Compound & Space group & System & Method & Remark & Calculated lowest direct bandgap [eV] \\
\hline
CaSiAs$_{2}$ & No. 122 & - & PBEsol & - & 1.180 \\
Cs2SrZn2Se3S & Cm & - & r²SCAN & - & 2.331 \\
ordered Hg$_{0.8}$Cd$_{0.2}$S & No. 160 & lattice fixed to that of Hg$_{4}$ZnS$_{5}$ & HISS & - & 1.095 \\
germanium(II) oxide & No. 225 & - & WC+SOC & doubtful: the gap is so narrow that the bands may be crossed or inverted & 0.052 \\
ordered Sn$_{0.2}$Ge$_{0.4}$Si$_{0.4}$ & No. 44 & - & HISS & - & 0.765 \\
Ruddlesden-Popper barium orthostannate & No. 139 & - & HSE06 & - & 4.695 \\
Hf$_{2}$TiS$_{3}$Se$_{3}$ & No. 146 & - & DD-PBE0+SOC & - & 1.049 \\
ordered Sn$_{0.25}$Ge$_{0.375}$Si$_{0.375}$ & No. 160 & - & HSE06 & doubtful & 0.204 \\